Computed values

Calculations on Rb2NaPaSe4 in P2/m with r2SCAN+rVV10 yield an electron DOS mass m<sub>de</sub> of 16 m_0, an effective density of states in the conduction band at 300 K of 1.6e+21 cm^-3, a spacing of the two lowest CBs of 0.01 eV, a hole eff. mass of 2.0 m_0, an effective hole mass for density of states calculations of 3.0 m_0 and a N<sub>V</sub> (300 K) of 1.3e+20 cm^-3.
Calculations on V<sub>5</sub>W<sub>3</sub>O<sub>20</sub> in P1, #1 with r2SCAN+U yield an effective mass of holes at 2° to the b-axis of 2.1 m_0, a hole effective mass at 3 degrees from the crystallographic a direction of 6.8 m_0 and a valence-band hole effective mass at an angle of 3° to the reciprocal axis c* of 12 m_0.